We ran HSE06 hybrid DFT on triclinic LiTeOF5 in P1 and found that its calculated minimum direct band gap is 4.81 eV and its calculated fundamental gap including spin–orbit effects is 4.81 eV.